First-principles data

[optB86b-vdW] 5-layer stack of BN in Ab Bc Cb Bc Ab stacking, atomic planes listed from the bottom, A/B/C for anions and a/b/c for cations (remark: not checked against measurements): V_2 − V_1 (mean electrostatic potential at each layer's atoms, layers numbered from the bottom) = 161.2 mV, V_3 − V_2 (mean electrostatic potential at each layer's atoms, layers numbered from the bottom) = 5.8 mV, V_4 − V_3 (mean electrostatic potential at each layer's atoms, layers numbered from the bottom) = -5.8 mV, V_5 − V_4 (mean electrostatic potential at each layer's atoms, layers numbered from the bottom) = -161.2 mV
[DFT-LDA] 5-layer stack of WS2 in AbA BcB CaC BcB CaC stacking, atomic planes listed from the bottom, A/B/C for anions and a/b/c for cations (remark: not checked against measurements): V_2 − V_1 (mean electrostatic potential at each layer's atoms, layers numbered from the bottom) = -66.8 mV, V_3 − V_2 (mean electrostatic potential at each layer's atoms, layers numbered from the bottom) = -77.5 mV, V_4 − V_3 (mean electrostatic potential at each layer's atoms, layers numbered from the bottom) = 76.7 mV, V_5 − V_4 (mean electrostatic potential at each layer's atoms, layers numbered from the bottom) = -90.3 mV
[r2SCAN+rVV10] 5-layer stack of WSe2 in AbA BcB AbA BcB CaC stacking, atomic planes listed from the bottom, A/B/C for anions and a/b/c for cations (remark: not checked against measurements): V_2 − V_1 (mean electrostatic potential at each layer's atoms, layers numbered from the bottom) = -38.9 mV, areal density of electrons transferred upward from layer 1 to layer 2 = 1.36 ×10¹² cm⁻², V_3 − V_2 (mean electrostatic potential at each layer's atoms, layers numbered from the bottom) = 46.7 mV, areal density of electrons transferred upward from layer 2 to layer 3 = -1.48 ×10¹² cm⁻², V_4 − V_3 (mean electrostatic potential at each layer's atoms, layers numbered from the bottom) = -48.1 mV, areal density of electrons transferred upward from layer 3 to layer 4 = 1.47 ×10¹² cm⁻²
[HSE06 on r2SCAN+rVV10 geometries] 5-layer stack of MoS2 in AbA BcB AbA BcB CaC stacking, atomic planes listed from the bottom, A/B/C for anions and a/b/c for cations (remark: not checked against measurements): V_2 − V_1 (mean electrostatic potential at each layer's atoms, layers numbered from the bottom) = -42.3 mV, V_3 − V_2 (mean electrostatic potential at each layer's atoms, layers numbered from the bottom) = 50.0 mV, V_4 − V_3 (mean electrostatic potential at each layer's atoms, layers numbered from the bottom) = -51.0 mV, V_5 − V_4 (mean electrostatic potential at each layer's atoms, layers numbered from the bottom) = -57.0 mV